Simulation summary

Q: What does r2SCAN+SOC give for the (101̄0) surface plane of tantalum ruthenium nitride Ta₂RuN₃ (P6̄2m) (8.9 Å film)?
A: The work function is 4.76 eV.